We ran r2SCAN+rVV10 on MnLiGeF7 (#34) and found that its largest atomic moment is 4.07 μB, its magnetisation is 0.00 T and its lead of parallel spins over the best other order is -26.7 meV per magnetic atom.
When K2Co3V2O10H2 (#12) is calculated with r2SCAN+U, the largest atomic moment is 2.59 μB, the magnetisation is 0.00 T and the lead of parallel spins over the best other order is -6 meV per magnetic atom.
When FeS2O6F2 (#2) is calculated with r2SCAN+U, the largest atomic moment is 3.51 μB, the magnetisation is 0.30 T and the lead of parallel spins over the best other order is 0.0 meV per magnetic atom.
We ran r²SCAN on Gd2Y3P4 (C2/m) and found that its largest atomic moment is 7.05 μB, its magnetisation is 0.00 T, its size of the spin polarisation at Fermi level is 0.0 % and its lead of parallel spins over the best other order is -23 meV per magnetic atom.